HfGeBr6 (C2/m); r²SCAN+rVV10; exfoliation energy per unit area 13.5 meV/Å^2; energy cost per atom of exfoliating a layer 71 meV/atom; monolayer ionization potential 6.61 eV; χ (monolayer) 3.92 eV
monoclinic CrAsS₄ (C2/m); r²SCAN+rVV10; exfoliation energy per unit area 18.6 meV/Å^2; energy cost per atom of exfoliating a layer 62 meV/atom; E_exf (lower-energy stacking) 18.9 meV/Å^2; monolayer ionization potential 6.29 eV
Bi2MnTe4 (R-3m); r²SCAN+rVV10; exfoliation energy per unit area 18.6 meV/Å^2; energy cost per atom of exfoliating a layer 43 meV/atom; monolayer ionization potential 5.06 eV
Pd(NO3)2 (P21/c); r²SCAN+rVV10; exfoliation energy per unit area 21.4 meV/Å^2; energy cost per atom of exfoliating a layer 57 meV/atom; monolayer ionization potential 7.27 eV; χ (monolayer) 5.31 eV; monolayer thickness excluding van der Waals radii 4.35 angstrom
Ba3Te2 (R-3m); r²SCAN+rVV10; exfoliation energy per unit area 43.5 meV/Å^2; energy cost per atom of exfoliating a layer 180 meV/atom; monolayer ionization potential 2.67 eV
trigonal PtBi₂ (P31m); r²SCAN+rVV10; exfoliation energy per unit area 44.2 meV/Å^2; energy cost per atom of exfoliating a layer 185 meV/atom; single-layer electronic density of states at the Fermi energy 0.39 per eV per atom; work function difference ΔΦ between the two faces of the monolayer 0.16 eV; monolayer thickness excluding van der Waals radii 3.85 angstrom
rhombohedral Ta₂O₃(SeO₄)₂ (R3̄m); r²SCAN+rVV10; exfoliation energy per unit area 33.6 meV/Å^2; energy cost per atom of exfoliating a layer 57 meV/atom; monolayer ionization potential 9.48 eV; χ (monolayer) 6.11 eV
monoclinic VTcSe₄ (Cm); r²SCAN+rVV10; exfoliation energy per unit area 21.7 meV/Å^2; energy cost per atom of exfoliating a layer 68 meV/atom; work function difference ΔΦ between the two faces of the monolayer 0.06 eV; monolayer thickness excluding van der Waals radii 3.60 angstrom; repeat distance per layer in the bulk 6.46 angstrom